Q: What does optB88-vdW give for a two-dimensional crystal of TiSe₂ (titanium(IV) selenide) (#166) (3 layers) (remark: doubtful)?
A: The work function is 5.6 eV.

Q: What does r2SCAN+SOC give for a (100)-oriented surface of CaBaSb (#129) (12.3 Å film)?
A: The work function is 2.7 eV.

Q: What does GGA-PBEsol give for a (100)-oriented surface of Sr₃As₂ (tristrontium diarsenide) (#71) (9.1 Å film)?
A: The work function is 2.9 eV.

Q: What does GGA-PBEsol give for a (110) film of CaLaS2 (about 12 Å thick ({100} on the underlying cubic axes), with Mg for the outermost Ca)?
A: The work function is 2.6 eV.

Q: What does rev-vdW-DF2 give for a thin film exposing the (100) face of Zn₂Pd₂Zr (about 11 Å thick (on the ordered crystal's own axes))?
A: The work function is 4.7 eV.

Task: estimate the HSE12s result for a (110)-oriented surface of GaNi₅Ir₂ (#69) (8.3 Å film).
Answer: work function 5.0 eV

Q: What does SG4 give for a two-dimensional crystal of Nb₂CSe₂ (remark: doubtful)?
A: The work function is 5.0 eV.

Task: estimate the HSE result for a (010)-oriented surface of AlCo₂Zr₂ (#71) (10.4 Å film).
Answer: work function 3.9 eV

Task: estimate the r²SCAN result for a (11-20)-oriented surface of Al₂PtBa (#160) (10.9 Å film).
Answer: work function 3.0 eV

Q: What does HSE give for a (010)-oriented surface of Al₂Fe₃ (#43) (6.1 Å film) (remark: doubtful: the cells may differ in a second way, such as a distortion that only some of them made, so their differences needn't come from the stated change)?
A: The work function is 4.5 eV.

Task: estimate the HSE result for a (101)-oriented surface of Ta₂La₃N₆ (#139) (11.9 Å film).
Answer: work function 2.3 eV

Task: estimate the r2SCAN+SOC result for the (110) surface of NbCu2Zn3 (P4/mmm) (8.0 Å film).
Answer: work function 4.4 eV

Task: estimate the SCAN+rVV10 result for a thin film exposing the (110) face of GaZnPdRh (about 8 Å thick, with Sn for the outermost Ga).
Answer: work function 4.8 eV

Task: estimate the HSE result for Br substituting for Se (next to 2 Mo and 1 Sn) in a sheet of SnMoSe4 (1 in 24) (remark: doubtful).
Answer: work function 5.7 eV

Task: estimate the HSE result for a (11-20)-oriented surface of NiCoRu₂ (#166) (3.9 Å film) (remark: doubtful).
Answer: work function 3.9 eV

Q: What does GGA-PBEsol give for a (110)-oriented surface of Au₂Yb (#139) (10.3 Å film)?
A: The work function is 3.6 eV.

Task: estimate the rMS-RPBEl result for a (110)-oriented surface of GaMoTa₂ (#123) (9.4 Å film).
Answer: work function 4.8 eV

Task: estimate the HSEsol result for a (10-10)-oriented surface of Sn₃NiPt₂La₃ (#189) (6.6 Å film).
Answer: work function 2.7 eV

Task: estimate the r2SCAN+rVV10 result for a (100)-oriented surface of AuY₂Si₂ (#127) (6.8 Å film).
Answer: work function 3.2 eV

Q: What does GGA-PBEsol give for a (110)-oriented surface of PtTa (#129) (7.1 Å film)?
A: The work function is 4.8 eV.

Task: estimate the BLYP result for the (110) surface of MgRh5Zn4 (P4/mmm) (6.4 Å film).
Answer: work function 4.1 eV

Task: estimate the r2SCAN+D3(BJ) result for Cl substituting for Se in a sheet of Pd2Te2SeS (1 in 4) (remark: doubtful).
Answer: work function 6.2 eV

Q: What does r²SCAN give for a (10-10)-oriented surface of NiMg₂Si (#194) (3.5 Å film)?
A: The work function is 2.7 eV.

Task: estimate the GGA-PBEsol result for a (100)-oriented surface of Cu₂SrAsSb (#129) (4.4 Å film).
Answer: work function 3.9 eV

Q: What does GGA-PBEsol give for a (110)-oriented surface of B1 neptunium monotelluride (10.8 Å film)?
A: The work function is 3.1 eV.

Task: estimate the HSE result for the (10-10) surface of MgZrSb2 (P-3m1) (10.6 Å film) (remark: doubtful: this k-mesh is coarse for a metal).
Answer: work function 4.8 eV

Q: What does HSE give for the (11-20) surface of TaRuGe (P-6m2) (6.4 Å film)?
A: The work function is 4.5 eV.

Q: What does HSE give for a thin film exposing the (110) face of GaCuY₂ (about 7 Å thick, with Al for the outermost Ga)?
A: The work function is 3.8 eV.

Task: estimate the HSE result for a thin film exposing the (101) face of GaNi₂Hf₂ (about 12 Å thick (on the ordered crystal's own axes), with Fe for the outermost Ni).
Answer: work function 3.5 eV

Task: estimate the BEEF-vdW result for a thin film exposing the (100) face of MoV₆ (about 9 Å thick ({332} on the underlying cubic axes)).
Answer: work function 4.1 eV

Q: What does TASK give for a (100)-oriented surface of Al₃Cu₇ (#12) (12.8 Å film)?
A: The work function is 4.0 eV.

Task: estimate the HSE03 result for the (11-20) surface of ScNbC2 (P63/mmc) (8.0 Å film).
Answer: work function 3.5 eV